Formula & System & Method & Remark & Stable charge state q for EF anywhere in the GaAs band gap [e] \\
\hline
As dangling bond (backed by two Ga and one As) near the interface of Al2O3 on As-terminated GaAs(001) & within GaAs at 1.2 Å from interface 2, formed by Al2O3 and the lower GaAs(001) surface terminated by arsenic & r2SCAN & one site in one model; shallow levels aren't counted & -1 \\